[WC] Ge7SiC8 (space group P3m1) (remark: doubtful: it includes the strain energy of another functional's geometry): formation energy = 0.7 eV per atom
[DFT-PBEsol] Ru2AsS (space group Pmm2) (remark: doubtful: it includes the strain energy of another functional's geometry): formation energy = 0.0 eV per atom